Cd4ZnHgS4Se2 (#8)
functional: r2SCAN
cell volume per atom: 25.5 Å^3/atom

LiInPb2O6 (#146), Hg_In defect, substitution level 1/4
functional: HSE06
remark: doubtful: it includes the strain energy of another functional's geometry
substitution energy E_sub: 5.48 eV

Ti3VC2Sb2 (#156)
functional: PET-OMAD-S (machine-learned potential)
remark: without LO-TO splitting
highest phonon wavenumber at q = 0 (without LO–TO splitting): 606 1/cm

LaHf2Pd9 (#123), neutral V_Pd defect (site 3 of 4), 24-atom supercell
functional: HSE06
density of states within about 0.4 eV of the Fermi energy: 0.114 states/eV per atom

La2Ir, (10-10) surface slab, ~11 Å thick, outermost La replaced by Lu
functional: HSE06
work function φ: 3.02 eV

TiV3 (#129), (100) slab, thickness t = 6.0 Å
functional: LDA
work function φ: 3.79 eV

Sc6AlGaO (#216)
functional: PBEsol
v_L (polycrystal): 6.322 km/s
polycrystalline transverse sound velocity: 3.652 km/s
elastic-constant Debye temperature T_D: 457.9 K

Ti2PtNiAl2 (#187)
functional: PBEsol
ΔH_f: -0.71 eV per atom

BaMg2AuAg (#107), Sr_Ba defect, substitution level 1/5
functional: r2SCAN
lattice parameter along the a axis: 4.475 angstrom
c: 12.73 angstrom
average bond length at the dopant site (16 nearest neighbors): 3.673 angstrom
ΔV/V (per-atom volumes): -1.343 %

ordered Ba0.5Sr0.5Zn (#160), neutral V_Zn defect (site 2 of 2), 28-atom supercell, referenced to the pure elements
functional: optPBE-vdW
remark: doubtful: it includes the strain energy of another functional's geometry
formation energy E_f: 0.85 eV

La3Cr2N6 (#139), (101) slab, thickness t = 11.2 Å
functional: r2SCAN
remark: doubtful
surface energy γ: 1.11 J/m^2

Cd5HgSe5Te (#8)
functional: HSE06
calculated width of the largest electronic gap close to E_F: 0.945 eV
calculated energy gap between occupied and unoccupied states: 0.945 eV

YCuAl (#157)
functional: r2SCAN
lattice parameter along the a axis: 7.030 angstrom
c: 3.999 angstrom

ordered Hf0.8Zr0.2SSe (#156), I_Se defect (site 4 of 5), substitution level 1/15
functional: r2SCAN+D3(BJ)
remark: doubtful
net spin magnetisation per cell: 0.488 Bohr magnetons
maximum local spin moment: 0.074 Bohr magnetons

TiCoGe (#157), Mo_Ge defect (next to 3 Co and 6 Ti), substitution level 1/9
functional: PBEsol
substitution energy E_sub: 2.95 eV

Al2SiTe (#122), (110) slab, thickness t = 6.3 Å
functional: HISS
remark: doubtful: it includes the strain energy of another functional's geometry
surface energy γ: 0.81 J/m^2

PdPt3Sn8 (#221)
functional: r2SCAN
bulk modulus: 103 GPa

TiAu2 (#139), As_Ti defect, substitution level 1/9
functional: PBEsol
density of states within about 0.4 eV of the Fermi energy: 0.672 states/eV per atom
spin polarisation in the vicinity of the Fermi level: 8.77 %
net spin magnetisation per cell: 1.194 Bohr magnetons
maximum local spin moment: 0.226 Bohr magnetons

Ca3Au4Zn2In2 (#164)
functional: HSE06
density of states within about 0.4 eV of the Fermi energy: 0.395 states/eV per atom

HfAuCuIn, (110) film, about 9 Å thick, with Ni for the outermost Cu
functional: HSE06
work function φ: 4.34 eV

MnB2 (manganese diboride) (#191), Ga_B defect, substitution level 1/16
functional: r2SCAN
substitution energy E_sub: 3.36 eV

Mg2MnGaN4 (#31), neutral V_N defect (site 2 of 3), 32-atom supercell
functional: r2SCAN
net spin magnetisation per cell: 9 Bohr magnetons
maximum local spin moment: 2.340 Bohr magnetons

HfTeHI (#160)
functional: MACE-MPA-0+D3(BJ) (machine-learned potential)
cell volume per atom: 21.9 Å^3/atom

Cu2HgSnS4 (#121), As_Cu defect, substitution level 1/8
functional: PBEsol
substitution energy E_sub: 2.27 eV